Q: What does r2SCAN on HSE06 geometries give for zirconium on the silicon site in α-quartz SiO2 (P3221) (charge -1, spin 1/2, about C2 symmetry, nucleus: Zr with 4 O at 2.00 to 2.02 Å, part of the defect and with the most spin) (remark: hardly checked against measurements for such a metal; a lower, rearranged state exists; much of the isotropic part may be the PAW potential's error; the isotropic part is numerically unsure by about 3 MHz; the orbital term is left out, and may be large; the isotropic part lacks core polarization; in a test radical the isotropic part was over 25% off the all-electron value)?
A: The isotropic hyperfine parameter a for zirconium-91 is -308 MHz.

Task: estimate the rev-vdW-DF2 with HSE06 band edges result for the lithium interstitial in periclase (MgO) (chemical potentials referenced to the elemental phases) (remark: a lower state may be missing; not checked against measurements).
Answer: formation energy for EF in the middle of the band gap 2.06 eV and stable charge state q at midgap EF 1 e

Task: estimate the r²SCAN result for scandium on a lattice site in diamond (C) (charge state +1) (remark: rough, as its electronic state depends on the k-points).
Answer: off-center displacement of Sc 0.43 Å

Task: estimate the r²SCAN result for a-SiO2 with one OH per six Si and one extra Al atom (electron chemical potential at midgap) (remark: not checked against measurements; the glass is a bond-switching model).
Answer: energetically favored charge state 1 e

Task: estimate the ωB97M-V//ωB97X-D3(BJ) result for the gas-phase dissociative ionization e⁻ + SiF3(OPh) → SiF2(OPh) + F⁺ + 2 e⁻ (remark: not checked against measurements).
Answer: thermodynamic threshold energy at 0 K 24.46 eV

Task: estimate the r2SCAN on r2SCAN+rVV10 geometries result for an M-phase (P21/c) ZrO2 (111) film with 5 layers of metal ions and vacuum on both sides (49 Å² surface cell, 1 H2O added to each of the top and bottom faces) (remark: not checked against measurements).
Answer: relative energy (references: bulk monoclinic P21/c and free H2O, 0 K) 254.3 meV per cation

Q: What does LAK on r2SCAN geometries give for an O atom (bonded to 1 In and 3 Zn; 3.77 Å from the defect) at interstitial H (charge +1; as a hydroxyl; nearest metals Zn at 2.4 Å, Zn at 2.5 Å, In at 2.8 Å, Ga at 3.0 Å and In at 3.1 Å) in amorphous phase of In-Ga-Zn-O with 2:1:2 cation stoichiometry (remark: such values missed their lab check; a learned potential made the glass)?
A: The ¹⁷O C_Q is 1.94 MHz.

Task: estimate the scalar-relativistic PBE0 result for an isolated pair of neutral Ne and Mg atoms (lowest electronic state found, relative to the separate atoms) (remark: not checked against measurements).
Answer: interaction energy ΔE_int at 0.1 Å 9080.4 eV, interaction energy ΔE_int at 0.125 Å 6377.2 eV, interaction energy ΔE_int at 0.15 Å 4717.7 eV, interaction energy ΔE_int at 0.2 Å 2850.2 eV, interaction energy ΔE_int at 0.25 Å 1839.6 eV and interaction energy ΔE_int at 0.3 Å 1225.2 eV

Task: estimate the HSE06 ΔSCF on r2SCAN geometries result for an O atom (neighbours Ga at 1.82 Å (which has 4 O), Zn at 2.09 Å (5 O), In at 2.15 Å (4 O); 3.84 Å from the defect) at interstitial H (charge -1; as H on metal; nearest metals In at 1.9 Å, In at 2.1 Å, Ga at 3.1 Å, Zn at 3.3 Å and Zn at 3.5 Å) in underdense amorphous InGaZnO4 of density 5.24 g/cm³ (remark: not checked against measurements; a learned potential made the glass; usually not the lowest form at this charge; without the cell's charged background, about 0.2 eV higher per unit of positive charge).
Answer: core-electron binding energy shift ΔCEBE of O 1s from the O mean in the defect-free film -0.48 eV

Task: estimate the B3LYP-D4/C-PCM result for the cleavage of the Ge–Si bond by aqueous H2F3⁻ in the Ge(SiH3)(OH)2-SiH3 cluster model of SiGe (direct reaction in 1 M etchant without forming an adduct, 3 extra explicit solvent waters) (remark: this method missed its lab check; ωB97M-V's barriers for Ge and SiGe are far above those from measured etch rates).
Answer: G(top) − G(bottom) at 25 °C for the two points that set the ωB97M-V barrier 153.5 kJ/mol

Q: What does GGA-PBEsol give for C54 TiSi2 with C substituted on Si sites at the (113) twin boundary (1 solute atom per 0.72 nm², axes chosen with a < b < c) (remark: not checked against measurements; the fracture surfaces are metastable)?
A: The change in ideal work of separation per segregant atom, Rice-Wang thermodynamic model, segregant remaining at its as-fractured site (negative if embrittling) is 0.26 eV.

Q: What does RPBE give for a single Ag adatom at a densely packed step edge of Cu(100) (remark: the same calculation in r2SCAN+rVV10 missed its lab check on barriers)?
A: The migration barrier on the upper terrace, by hopping is 0.336 eV, the hop barrier for an adatom attached at the step's foot, moving along the step is 0.190 eV, the step-down diffusion barrier via the hopping mechanism, relative to the upper-edge site is 0.494 eV, the Ehrlich–Schwoebel barrier for hopping (step-descent saddle energy minus terrace saddle energy) is 0.205 eV, the Eex for descent of the step (from the upper edge) is 0.692 eV and the Ehrlich–Schwöbel barrier via atomic exchange (saddle-point energy at the step minus that on the terrace) is 0.403 eV.